DFT results

Formula	Case	Theory	Remark	Base-10 logarithm of the equilibrium constant at 25 °C
aqueous equilibrium [NbO(O2)(OH)2(H2O)2]⁻ + H2O2 ⇌ [NbO(O2)2(H2O)2]⁻ + 2 H2O	ligand, in any protonation state: peroxide	DLPNO-CCSD(T)/CBS//B3LYP-D4 plus ωB97M-V/SMD solvation with no outer waters	not checked against measurements, and ωB97M-V/SMD's mean absolute error on binding constants is 8.1 log units	6.3